First-principles data

SevenNet-l3i5 (machine-learned potential) predicts that Al3GaP2Sb2 [P-4m2] (+3% biaxial (001) strain at constant perpendicular cell length) has an energy relative to the unstrained cell of 17.31 meV/atom and a mean in-plane stress, positive in tension of 3.466 GPa.
revTPSS gives AlBiO3 [R3m] ((0001) in-plane biaxial strain of -2.4%) an energy relative to the unstrained cell of 16.96 meV/atom and a mean in-plane stress, positive in tension of -10.46 GPa.
PET-OMAD-S (machine-learned potential) predicts that HfNi4Sn [F-43m] (-2% biaxial strain in the (001) plane) has an energy relative to the unstrained cell of 7.263 meV/atom and a mean in-plane stress, positive in tension of -4.519 GPa.
PET-OMat-S (machine-learned potential) predicts that cubic SnTe ((0001) in-plane biaxial strain of +2.25%) has an energy relative to the unstrained cell of 3.580 meV/atom and a mean in-plane stress, positive in tension of 0.842 GPa.
r²SCAN predicts that C2Hf3N2Zr [I4/mmm] ((001) in-plane biaxial strain of -2.25%) (remark: doubtful) has an energy relative to the unstrained cell of 26.73 meV/atom.
PET-OMat-S (machine-learned potential) gives LuYO3 [P3m1] (+1% uniaxial strain along [11-20], other dimensions held) an energy relative to the unstrained cell of 0.984 meV/atom and a uniaxial stress, positive in tension of 2.398 GPa.
GGA-PBEsol gives Mg2SeTe3Zn2 [Fmm2] (uniaxially strained by -1.5% along [100], zero transverse strain) an energy relative to the unstrained cell of 1.658 meV/atom and a uniaxial stress, positive in tension of -1.123 GPa.
GGA-PBEsol gives an isolated sheet of GeSb2Te4 (+1.5% in-plane biaxial strain) an energy relative to the unstrained cell of 3.304 meV/atom and a mean in-plane stress, positive in tension of 1.615 N/m.
r²SCAN+rVV10 gives GaIn3SSe3 [P3m1] ((0001) in-plane biaxial strain of +2.4%) an energy relative to the unstrained cell of 8.958 meV/atom and a mean in-plane stress, positive in tension of 2.098 GPa.
Stillinger-Weber (force field) predicts that ordered CdS0.5Se0.5 [Pmn2_1] (+1.2% [100]/[010] shear strain) has an energy relative to the unstrained cell of 0.434 meV/atom and a shear stress of 0.434 GPa.
PET-OMat-S+D3(BJ) (machine-learned potential) predicts that ordered InSe0.5S0.5 [P-6m2] ((0001) in-plane biaxial strain of +1.5%) has an energy relative to the unstrained cell of 3.119 meV/atom and a mean in-plane stress, positive in tension of 1.119 GPa.
PW91 gives Si2GeSn [P3m1] (+2% biaxial strain in the (0001) plane) an energy relative to the unstrained cell of 8.868 meV/atom and a mean in-plane stress, positive in tension of 2.759 GPa.
LDA gives SiO2 [C2] (+2% biaxial strain in the (001) plane) an energy relative to the unstrained cell of 4.266 meV/atom and a mean in-plane stress, positive in tension of 2.080 GPa.
PET-OMAD-S (machine-learned potential) predicts that PdAu [R-3m] (-0.5% biaxial strain in the (0001) plane) has an energy relative to the unstrained cell of 0.614 meV/atom and a mean in-plane stress, positive in tension of -1.269 GPa.
r²SCAN gives orthorhombic Ca2Ge ((001) in-plane biaxial strain of -1.5%) an energy relative to the unstrained cell of 3.096 meV/atom and a mean in-plane stress, positive in tension of -1.110 GPa.
PET-OMat-S (machine-learned potential) gives an isolated sheet of InSe (+3% in-plane biaxial strain) an energy relative to the unstrained cell of 9.628 meV/atom and a mean in-plane stress, positive in tension of 0.844 N/m.
GFN1-xTB (tight binding) gives B1 InN (+1.5% biaxial (001) strain at constant perpendicular cell length) an energy relative to the unstrained cell of 6.935 meV/atom and a mean in-plane stress, positive in tension of 4.492 GPa.
SevenNet-l3i5 (machine-learned potential) predicts that PX-phase O3PbTi ((001) in-plane biaxial strain of +3.6%) has an energy relative to the unstrained cell of 7.520 meV/atom and a mean in-plane stress, positive in tension of 1.938 GPa.
PBE+D3(BJ) gives ordered W0.5Mo0.5S2 [P-6m2] ((0001) in-plane biaxial strain of +1%) an energy relative to the unstrained cell of 2.995 meV/atom and a mean in-plane stress, positive in tension of 2.884 GPa.
PET-MAD-S 1.6 (machine-learned potential) gives AgCsO [I4/mmm] ((001) in-plane biaxial strain of -2%) an energy relative to the unstrained cell of 3.233 meV/atom and a mean in-plane stress, positive in tension of -1.017 GPa.
LDA predicts that cubic diamond (C) (-1% uniaxial strain parallel to [001]) has an energy relative to the unstrained cell of 1.920 meV/atom and a uniaxial stress, positive in tension of -10.78 GPa.
PET-OMat-S+D3(BJ) (machine-learned potential) predicts that Ga2In2AsSb3 [Pm] (-3% biaxial strain in the (100) plane) has an energy relative to the unstrained cell of 18.11 meV/atom and a mean in-plane stress, positive in tension of -3.297 GPa.
MACE-MPA-0 (machine-learned potential) predicts that CoCuIn [P3m1] (+1% biaxial (0001) strain at constant perpendicular cell length) has an energy relative to the unstrained cell of 2.598 meV/atom and a mean in-plane stress, positive in tension of 2.803 GPa.
MACE-MPA-0 (machine-learned potential) gives Al2MnNi [P4/mmm] (-3% biaxial strain in the (100) plane) an energy relative to the unstrained cell of 14.56 meV/atom and a mean in-plane stress, positive in tension of -6.058 GPa.